Simulation summary

* ferroelectric Pca2_1 Hf₀.₅Zr₀.₅O₂(001) film sandwiched between W(110) electrodes under short-circuit conditions, 8 cation planes thick, ordered alloy, bcc W strained to fit the film, abrupt single-domain model, polarization counted from cubic fluorite, with Ru in place of the metal of the electrode's first plane at its top interface, polarized toward the top interface, at the interface that the polarization points away from: r2SCAN+rVV10 (remark: not checked against measurements; an electrode reconstructed) density of atomic contacts across the interface between film-side O and electrode-side W 18.9 per nm², length of the shortest contact between oxygen in the film and tungsten in the electrode 2.06 angstrom, mean interfacial bond length between film O and electrode W 2.18 angstrom, density of atomic contacts across the interface between film-side Zr and electrode-side W 13.9 per nm², length of the shortest contact between zirconium in the film and tungsten in the electrode 2.94 angstrom, mean interfacial bond length between film Zr and electrode W 3.44 angstrom